Within r2SCAN+rVV10, atomic F on OH/H2O-covered AlN(0001) (OH on 75% and H2O on 25% of top Al atoms) (at an adsorbate coverage of 1.00 per square nanometre) (remark: the slab has an unscreened polarization field; the surface is metastable, as it has a lower form; a bond of the surface opens) is found to have an adsorbate net charge from Bader analysis of -0.90 e, an adsorption-induced vacuum level shift of -0.02 eV and an adsorbate magnetic moment, Hirshfeld spin analysis, magnitude of 0.00 μB.

SiClN(C(CH3)(NCH3))(CH3) adsorbed on Si-terminated MnP-type RhSi(011) (axes b < a < c) was studied in optB88-vdW//rev-vdW-DF2 (remark: the same calculation in rev-vdW-DF2 missed its lab check), where its formation energy with respect to gaseous CH4, NH3, SiH4, HCl and H2 equals 0.49 eV.